* amorphous InGaZnO4 (cooled at 3 K/ps), O atom (bonded to 1 In, 2 Ga and 1 Zn; 2.81 Å from the defect) at an O vacancy (charge 0; the missing O was bonded to 1 In, 1 Ga and 2 Zn; nearest metals In at 1.5 Å, Ga at 1.8 Å, Zn at 2.2 Å, Zn at 2.7 Å and Ga at 3.5 Å): r2SCAN (remark: such values missed their lab check; a learned potential made the glass; includes a lasting rearrangement of the glass) quadrupole coupling C_Q of ¹⁷O -2.98 MHz, field-gradient asymmetry η 0.11
* amorphous In-Ga-Zn-O (In:Ga:Zn = 1:1:4), O atom (bonded to 1 In and 3 Zn; 3.31 Å from the defect) at an O vacancy holding one H (charge +1; as H on metal; the missing O was bonded to 4 Zn; nearest metals Zn at 2.0 Å, Zn at 2.0 Å, Zn at 2.0 Å, Zn at 3.0 Å and Zn at 3.4 Å): r2SCAN (remark: such values missed their lab check; a learned potential made the glass) quadrupole coupling C_Q of ¹⁷O -1.66 MHz, field-gradient asymmetry η 0.63
* amorphous In-Ga-Zn oxide (In:Ga:Zn = 3:1:2), O atom (bonded to 3 In; 1.72 Å from the defect) at interstitial H (charge +1; as a hydroxyl; nearest metals In at 2.4 Å, In at 2.6 Å, In at 2.8 Å, In at 2.9 Å and In at 3.4 Å): LAK on r2SCAN geometries (remark: such values missed their lab check; a learned potential made the glass) quadrupole coupling C_Q of ¹⁷O 3.53 MHz
* amorphous In-Ga-Zn-O (In:Ga:Zn = 2:2:1), O atom (bonded to 1 In, 1 Ga and 2 Zn at 1.91 to 2.16 Å), defect-free, quenched sample 6: HSE06 on r2SCAN geometries (remark: such values missed their lab check; a learned potential made the glass) quadrupole coupling C_Q of ¹⁷O 2.02 MHz